Computed values

compound & symmetry & method & magnetic moment [Bohr magnetons per atom] \\
\hline
Fe$_{12}$Ti$_2$P$_7$ & P$\bar{6}$, #174 & r²SCAN & 0.0 \\
Ce4CO3 & R-3m & r²SCAN & 0.0 \\
Pa$_2$YNa$_3$Te$_6$ & C2/m, #12 & r²SCAN+rVV10 & 0.0 \\
V$_5$BiO$_{10}$ & P1, #1 & r²SCAN+U & 0.4 \\